Calculated properties

At the dielectric-dependent range-separated hybrid r²SCAN level, Ti adsorbed on free-standing single-layer 2H-MoSe2 shows a most stable charge state for E_F at midgap of 0.00 e, a most positive stable charge state of 2 e and a lowest stable charge state of 0.00 e.
At the HSE06 hybrid DFT level, substitutional CN on the S site in a freestanding 2H-WS2 monolayer shows a most stable charge state for E_F at midgap of 0.00 e, a most positive stable charge state of 1 e and a lowest stable charge state of -1 e.
According to HSE06 hybrid DFT, Cl_S in free-standing monolayer 2H-MoS2 (remark: a further charge may be stable) has a most stable charge state for E_F at midgap of 1 e, a most positive stable charge state of 1 e and a lowest stable charge state of 0.00 e.
At the HSE06 hybrid DFT level, Cu interstitial within a freestanding 2H-MoTe2 monolayer shows a most stable charge state for E_F at midgap of 0.00 e, a most positive stable charge state of 1 e and a lowest stable charge state of -1 e.
According to rev-vdW-DF2, OH on Se's site in free-standing monolayer 2H-WSe2 has a most stable charge state for E_F at midgap of 1 e.
At the HSE06 hybrid DFT level, Ge substituting for Sn in free-standing monolayer SnO shows a most stable charge state for E_F at midgap of 0.00 e, a most positive stable charge state of 2 e and a lowest stable charge state of 0.00 e.
According to r²SCAN+rVV10, a vacancy of P beside a vacancy of P in the same plane in free-standing monolayer phosphorene has a most stable charge state for E_F at midgap of 0.00 e.
At the r²SCAN+rVV10 level, palladium atom replacing platinum in a free-standing 1T-PtS2 monolayer shows a most stable charge state for E_F at midgap of 0.00 e.
At the rev-vdW-DF2 level, F substituting for S in free-standing monolayer GaS shows a most stable charge state for E_F at midgap of 1 e.
According to HSE06 hybrid DFT, isolated Sb adatom on an unsupported 1T-HfS2 monolayer (remark: a further charge may be stable; a charge is only barely stable) has a most stable charge state for E_F at midgap of 1 e, a most positive stable charge state of 2 e and a lowest stable charge state of -1 e.
According to HSE06 hybrid DFT, free-standing 1T-ZrS2 monolayer with an H interstitial inside the layer has a most stable charge state for E_F at midgap of 1 e, a most positive stable charge state of 1 e and a lowest stable charge state of -1 e.
According to dielectric-dependent range-separated hybrid r²SCAN, Ag on Pd's site beside a vacancy of Se in free-standing monolayer PdSe2 (pentagonal) has a most stable charge state for E_F at midgap of 0.00 e, a most positive stable charge state of 1 e and a lowest stable charge state of -1 e.
At the HSE06 hybrid DFT level, H adatom on free-standing monolayer InSe shows a most stable charge state for E_F at midgap of 1 e, a most positive stable charge state of 1 e and a lowest stable charge state of -1 e.
At the r²SCAN+rVV10 level, Al on B's site in free-standing monolayer h-BN shows a most stable charge state for E_F at midgap of 0.00 e.
According to HSE06 hybrid DFT, isolated N adatom on an unsupported 1T-SnS2 monolayer (remark: a further charge may be stable) has a most stable charge state for E_F at midgap of 0.00 e, a most positive stable charge state of 2 e and a lowest stable charge state of -1 e.
At the dielectric-dependent range-separated hybrid r²SCAN level, P at the S site of a free-standing 2H-phase Janus WSSe monolayer shows a most stable charge state for E_F at midgap of -1 e, a most positive stable charge state of 0.00 e and a lowest stable charge state of -1 e.